DFT results

a mean-field microkinetic model on optB88-vdW//rev-vdW-DF2 (worse than guessing on published processes) run on Mo-on-Mo(110) thermal ALD (precursor: Mo(N(CH3)2)4, reactant: N2H4), doses: 10 Pa for 2 s then 100 Pa for 10 s, with 5 s purges (remark: this model missed its lab check; the model has no sink for the precursor's carbon, so any that stays limits growth; saturation is unsure, as dense layers rebuild the surface; no growth of Mo, with solid C favoured; that may be false, as this functional puts deposition too far uphill; not yet steady) finished: net Mo growth per cycle at 100 °C = 0.00 atoms/nm²